Within r2SCAN, orthorhombic Fe₄RhAl₅ in Pmmm is found to have a zz component of the Rh electric-field-gradient tensor in its principal axis system of 5.25 ×10²¹ V/m² and a quadrupole asymmetry parameter for rhodium of 0.12. Within r2SCAN, NpO(AsO4) in C2/c is found to have a zz component of the As electric-field-gradient tensor in its principal axis system of 2.68 ×10²¹ V/m², a quadrupole asymmetry parameter for arsenic of 0.92, a size of the As NMR quadrupolar coupling CQ of 20.2 MHz and a highest-frequency As NQR line of 11.4 MHz.